Simulation summary

| Compound | Case | Method | Remark | Interatomic distance of the newly created Mg-N bond in the reaction product [Å] |
|---|---|---|---|---|
| H-terminated Al0.25Ga0.75N(0001) apart from the reaction site | reaction Mg(C5H5)2(g) + NH2* → NH(MgC5H5)* + C5H6(g) (exchange with a surface group; the two bonds swap partners) at a surface Ga atom, H on three top atoms in four, a neighbouring Ga bears H, 1.04 nm² cell | r2SCAN+rVV10 | one random arrangement of the alloy; the surface rearranged as it relaxed | 2.02 |